With HSE06, we obtain for CoTi<sub>2</sub> (101) (space group No. 139) (11.3 Å slab) a density of states N(E) averaged over approximately E<sub>F</sub> ± 0.2 eV of 0.497 states/eV per atom, a spin polarization near E<sub>F</sub> of 17.44 % and a maximum site-projected spin moment of 1.579 Bohr magnetons.
With HSE06, we obtain for the neutral V<sub>P</sub> defect in AlAsInP (space group No. 24) (simulation box of 32 atoms) a theoretical HOMO-LUMO energy gap ΔE<sub>HL</sub> of 0.000 eV.
Calculations on PtY<sub>3</sub> (100) (space group No. 62) (7.0 Å slab) with HSE06 yield a theoretical band gap of 0.00 eV.
Calculations on IrPtRh<sub>2</sub> (11-20) (space group No. 166) (6.8 Å slab) with vdW-DF-cx yield an electron work function of 4.62 eV.
Calculations on Cu<sub>2</sub>La<sub>3</sub>Zn<sub>7</sub> (100) (space group No. 12) (4.4 Å slab) with HSE06 yield a density of states N(E) averaged over approximately E<sub>F</sub> ± 0.2 eV of 0.741 states/eV per atom.
Calculations on Nb4InTe4Se4 (space group F-43m) with HSE06 yield a density of states N(E) averaged over approximately E<sub>F</sub> ± 0.4 eV of 0.602 states/eV per atom.
Calculations on the (110) surface of Ti2TaMo3 (space group P4mm) (6.7 Å film) with PET-OMAD-S (machine-learned potential) yield a surface formation energy of 2.47 J/m^2.
With r2SCAN, we obtain for Ga<sub>2</sub>Ge<sub>2</sub>O<sub>7</sub> (space group No. 14) a theoretical E<sub>g</sub>^dir of 3.360 eV.
With HISS, we obtain for the neutral V<sub>Te</sub> defect (next to 1 Mn and 5 Sn) in MnSn<sub>4</sub>Te<sub>5</sub> (space group No. 79) (simulation box of 30 atoms) (remark: not the ground state; doubtful: the moment doesn't fit the electron count, so bands are partly filled on this k-mesh) a theoretical HOMO-LUMO energy gap ΔE<sub>HL</sub> of 0.000 eV, a total spin moment per cell of 14.45 Bohr magnetons and a maximum site-projected spin moment of 4.688 Bohr magnetons.
Calculations on IrPd<sub>8</sub> (001) (space group No. 139) (5.8 Å slab) with PBEsol yield a density of states N(E) averaged over approximately E<sub>F</sub> ± 0.2 eV of 2.127 states/eV per atom.
Calculations on Cd<sub>5</sub>SSe<sub>3</sub>Te (11-20) (space group No. 160) (4.3 Å slab) with PBEsol+D3 yield a theoretical band gap of 2.22 eV.
Calculations on the (11-20) surface of Ta2AlC (space group R3m) (7.7 Å film) with PBEsol yield a surface formation energy of 3.12 J/m^2.
Calculations on Bi<sub>3</sub>Ca<sub>4</sub>F<sub>4</sub>SbSe<sub>8</sub> (space group No. 107) with r²SCAN+D3(BJ) yield a calculated density of 5.775 g/cm³, a nearest-neighbor distance averaged over all atoms of 2.575 Å, a unit-cell edge length a of 5.682 Å, a length of lattice vector c of 28.80 Å, a Bi–neighbour distance averaged over the 5 closest atoms of 2.845 Å and a Sb–neighbour distance averaged over the 5 closest atoms of 2.819 Å.
Calculations on Ge substituting for In in La6In2NF (space group Fm-3m) (1 in 8) with HSE06 yield a density of states N(E) averaged over approximately E<sub>F</sub> ± 0.4 eV of 0.566 states/eV per atom.
Calculations on C<sub>2</sub>InPTi<sub>4</sub> (11-20) (space group No. 187) (6.2 Å slab) with LDA yield a density of states N(E) averaged over approximately E<sub>F</sub> ± 0.2 eV of 0.664 states/eV per atom.
Calculations on HfPt<sub>2</sub>S<sub>8</sub>Zr (space group No. 10) with HSE06+D3 yield a unit-cell edge length a of 8.229 Å, a b of 3.587 Å, a length of lattice vector c of 8.494 Å, a calculated density of 6.069 g/cm³, a nearest-neighbor distance averaged over all atoms of 2.428 Å and a Zr–neighbour distance averaged over the 6 closest atoms of 2.547 Å.
With r2SCAN, we obtain for a neutral Li vacancy (6-fold site) in Li2CuRhO4 (space group P2/m) (32-atom cell, from the pure elements) (remark: doubtful) a ΔE<sub>f</sub> of 3.57 eV.
With HSE06, we obtain for the Lu<sub>Mg</sub> defect (site 2 of 2) in BiMgO<sub>3</sub> (space group No. 146) (1 of 8 replaced) a substitutional energy of -2.02 eV.
Calculations on a P dopant on a S site in orthorhombic Hg3SSeTe (space group Imm2) (site fraction 1/5) with vdW-DF-C09 (remark: doubtful) yield a total spin moment per cell of 0.425 Bohr magnetons and a maximum site-projected spin moment of 0.091 Bohr magnetons.
Calculations on Ag<sub>2</sub>InSbSe<sub>4</sub> (space group No. 39) with PBEsol yield a conduction-band effective mass of 0.36 m0.
Calculations on EuGe<sub>2</sub>Rh<sub>2</sub> (100) (space group No. 139) (8.2 Å slab) with HSE06 yield a density of states N(E) averaged over approximately E<sub>F</sub> ± 0.2 eV of 0.322 states/eV per atom, a spin polarization near E<sub>F</sub> of 11.35 % and a maximum site-projected spin moment of 6.994 Bohr magnetons.
With HSE06, we obtain for MoPt<sub>4</sub> (110) (space group No. 139) (5.8 Å slab) an electron work function of 5.20 eV.
With LDA, we obtain for AuNb<sub>7</sub> (space group No. 123) a density of states N(E) averaged over approximately E<sub>F</sub> ± 0.4 eV of 0.913 states/eV per atom.
Calculations on Y6MnAs2 (space group P-62m) with r2SCAN yield a heat of formation of -0.80 eV per atom.